Calculated properties

Calculations on solute Sb in host Cu (T = 250 °C, −1.5 GPa applied) with DFT-PBEsol (remark: positive pressure is hydrostatic tension) yield a binding energy of a vacancy to the solute of 0.483 eV and a solute relaxation volume of 10.9 Å3.

With our DFT code (LDA), we obtain for Au in Ir at 400 °C and −0.5 GPa (remark: positive pressure is hydrostatic tension) a binding energy of a vacancy to the solute of 0.157 eV, a solute relaxation volume of 2.47 Å3, an attempt frequency (ν*) of 2.57 THz and a log10 of the impurity diffusion coefficient in cm² s⁻¹ of -34.92.

Calculations on solute Au in host Al (T = 225 °C, +0.6 GPa applied) with our DFT code (LDA) (remark: positive pressure is hydrostatic tension) yield a binding energy of a vacancy to the solute of 0.149 eV, an activation barrier for impurity exchange with a neighbouring vacancy of 0.527 eV, an attempt frequency (ν*) of 0.752 THz and a log10 of the impurity diffusion coefficient in cm² s⁻¹ of -13.67.

Calculations on Pb-doped Al (dilute limit, 145 °C) with our DFT code (LDA) yield a binding energy of a vacancy to the solute of 0.407 eV, an attempt frequency (ν*) of 1.48 THz and a log10 of the impurity diffusion coefficient in cm² s⁻¹ of -12.22.

With VASP (PBE), we obtain for solute Bi in host Ag (T = 410 °C, −1.5 GPa applied) (remark: positive pressure is hydrostatic tension) a binding energy of a vacancy to the solute of 0.321 eV, an attempt frequency (ν*) of 1.73 THz and a log10 of the impurity diffusion coefficient in cm² s⁻¹ of -11.74.